First-principles data

- Sc6As2S [C2/m], (110) surface, 10.6 Å film: GGA-PBEsol calculated VBM–CBM gap 0.00 eV
- SnFBr [P21/m]: HSEsol calculated VBM–CBM gap 3.24 eV